At the PET-OMat-S (machine-learned potential) level, Al1 Ga1 In4 N6 in Pm, no. 6 (+2% uniaxial strain along [100]) shows a strain energy per atom of 3.304 meV per atom and a uniaxial stress σ (positive in tension) of 3.740 GPa.

According to DFT (PBEsol), Al4 S7 Sr1 in C2/c, no. 15 (-1% uniaxial strain along [010]) has a strain energy per atom of 0.392 meV per atom and a uniaxial stress σ (positive in tension) of -0.530 GPa.

At the AM05 level, Ge1 Ni1 Ti1 in Pnma, no. 62 (-1.5% biaxial strain in the (001) plane) shows a strain energy per atom of 6.079 meV per atom and an avg. in-plane stress (+ = tension) of -4.835 GPa.

According to EAM (force field), Pt1 Ta1 in Cmcm, no. 63 (-3% biaxial strain in the (010) plane) has a strain energy per atom of 27.49 meV per atom and an avg. in-plane stress (+ = tension) of -8.903 GPa.

At the MACE-MPA-0 (machine-learned potential) level, Sr2Ca2Mg2AsP3 in Cm (+1.5% shear strain between [001] and [010]) shows a strain energy per atom of 0.664 meV per atom and a shear stress σ_s of 0.566 GPa.

According to PBEsol+D3(BJ), Cs1 K1 Rb2 S2 in P4̄m2, no. 115 (+3.6% uniaxial strain along [100]) has a strain energy per atom of 2.706 meV per atom and a uniaxial stress σ (positive in tension) of 0.685 GPa.

At the vdW-DF-C09 level, cubic zinc monoselenide (+2.25% shear strain between [110] and [001]) shows a strain energy per atom of 1.223 meV per atom and a shear stress σ_s of 0.792 GPa.

At the PET-OMat-S (machine-learned potential) level, Sr3Ca3Pt3Ag2Au in C2 (+1.2% biaxial strain in the (100) plane) shows a strain energy per atom of 2.042 meV per atom and an avg. in-plane stress (+ = tension) of 0.992 GPa.

At the DFT (PBEsol) level, Al1 In1 S4 Zn1 in I4̄, no. 82 (-3% biaxial strain in the (100) plane) shows a strain energy per atom of 8.380 meV per atom and an avg. in-plane stress (+ = tension) of -2.130 GPa.

According to DFT (PBEsol), Hf1 Mg1 N2 in R3̄m, no. 166 (-1% uniaxial strain along [0001]) has a strain energy per atom of 1.332 meV per atom and a uniaxial stress σ (positive in tension) of -3.488 GPa.

According to DFT (PBEsol), chalcopyrite CuAlS2 in I-42d (+1.5% biaxial strain in the (110) plane) has a strain energy per atom of 3.993 meV per atom and an avg. in-plane stress (+ = tension) of 2.345 GPa.

According to DFT (PBEsol), Ge1 O6 Si1 Sn1 in P312, no. 149 (-4.5% biaxial strain in the (0001) plane) has a strain energy per atom of 65.35 meV per atom and an avg. in-plane stress (+ = tension) of -25.40 GPa.

According to r2SCAN+D3(BJ), Hg4 Mg1 S4 Se1 in R3m, no. 160 (+1.6% biaxial strain in the (0001) plane, other dimensions held) has a strain energy per atom of 5.342 meV per atom and an avg. in-plane stress (+ = tension) of 2.022 GPa.

According to mBEEF, B3 beryllium monosulfide (+1% biaxial strain in the (110) plane) has a strain energy per atom of 1.892 meV per atom and an avg. in-plane stress (+ = tension) of 2.241 GPa.

According to GFN1-xTB (tight binding), ordered Sn₀.₂₅Si₀.₇₅ in R3m, no. 160 (+1.6% biaxial strain in the (0001) plane, other dimensions held) has a strain energy per atom of 6.017 meV per atom and an avg. in-plane stress (+ = tension) of 2.410 GPa.

According to BEEF-vdW, Ge1 Se1 Sn1 Te1 in R3m, no. 160 (+3% biaxial strain in the (0001) plane, other dimensions held) has a strain energy per atom of 13.46 meV per atom and an avg. in-plane stress (+ = tension) of 2.294 GPa.

According to GFN1-xTB (tight binding), zinc-blende Si₀.₅Ge₀.₅ (+2.4% uniaxial strain along [001]) has a strain energy per atom of 3.241 meV per atom and a uniaxial stress σ (positive in tension) of 1.915 GPa.

According to MS-PBEl, As3 B1 Ga2 in I4̄m2, no. 119 (+3% biaxial strain in the (001) plane) has a strain energy per atom of 16.44 meV per atom and an avg. in-plane stress (+ = tension) of 4.157 GPa.

At the BEEF-vdW level, graphite (carbon) in P6₃/mmc, no. 194 (+3.6% shear strain between [11-20] and [0001]) (remark: doubtful: it relaxed to a cell whose proportions differ from the given one's by over 8%) shows a strain energy per atom of 0.068 meV per atom and a shear stress σ_s of 0.061 GPa.

At the DFT-LDA level, MgHgS2 in R-3m (+1% biaxial strain in the (0001) plane) shows a strain energy per atom of 0.875 meV per atom and an avg. in-plane stress (+ = tension) of 0.724 GPa.

According to MACE-MPA-0 (machine-learned potential), quaternary Heusler MnCoNiSn (-0.5% biaxial strain in the (001) plane) has a strain energy per atom of 0.206 meV per atom and an avg. in-plane stress (+ = tension) of -0.472 GPa.

At the OFR2 level, B1 Ga3 P4 in P4̄m2, no. 115 (+1.5% biaxial strain in the (001) plane) shows a strain energy per atom of 4.297 meV per atom and an avg. in-plane stress (+ = tension) of 2.366 GPa.

According to SevenNet-0 (machine-learned potential), Co8 Pd1 in I4/mmm, no. 139 (+3% biaxial strain in the (001) plane) has a strain energy per atom of 9.618 meV per atom and an avg. in-plane stress (+ = tension) of 4.210 GPa.

At the r2SCAN+rVV10 level, Sb2 Sn1 Te4 in R3̄m, no. 166 (+2.4% biaxial strain in the (0001) plane) shows a strain energy per atom of 8.294 meV per atom and an avg. in-plane stress (+ = tension) of 1.649 GPa.

At the r2SCAN meta-GGA level, Au1 Cu1 Rb2 Se2 in C2/m, no. 12 (+2% uniaxial strain along [001], other dimensions held) shows a strain energy per atom of 1.804 meV per atom and a uniaxial stress σ (positive in tension) of 0.808 GPa.

At the r2SCAN+SOC level, Cu1 La1 Mg1 P2 in P3m1, no. 156 (-2.4% biaxial strain in the (11-20) plane, other dimensions held) shows a strain energy per atom of 15.27 meV per atom and an avg. in-plane stress (+ = tension) of -5.230 GPa.

At the PET-MAD-S 1.6 (machine-learned potential) level, ordered InP₀.₇₅Sb₀.₂₅ in Amm2, no. 38 (-0.75% biaxial strain in the (100) plane) shows a strain energy per atom of 1.068 meV per atom and an avg. in-plane stress (+ = tension) of -0.812 GPa.

According to r2SCAN meta-GGA, C4 Cd1 Hg1 N4 S4 in I4̄, no. 82 (+3% uniaxial strain along [100], other dimensions held) has a strain energy per atom of 1.348 meV per atom and a uniaxial stress σ (positive in tension) of 0.687 GPa.

According to CHGNet 0.3.0 (machine-learned potential), Fe5 Ga2 Ni1 in I4/mmm, no. 139 (-3% biaxial strain in the (100) plane) has a strain energy per atom of 13.44 meV per atom and an avg. in-plane stress (+ = tension) of -6.102 GPa.

According to DFT (PBEsol), Cd1 Se1 Te4 Zn4 in R3m, no. 160 (-1.2% biaxial strain in the (10-10) plane) has a strain energy per atom of 2.243 meV per atom and an avg. in-plane stress (+ = tension) of -1.081 GPa.

According to SevenNet-l3i5 (machine-learned potential), ordered CdS₀.₆Se₀.₄ in I4̄m2, no. 119 (+2% uniaxial strain along [001]) has a strain energy per atom of 0.863 meV per atom and a uniaxial stress σ (positive in tension) of 0.520 GPa.

At the DFT (PBEsol) level, Hf2 N2 Ti1 in R3̄m, no. 166 (+2.25% shear strain between [0001] and [1-100]) shows a strain energy per atom of 2.213 meV per atom and a shear stress σ_s of 2.285 GPa.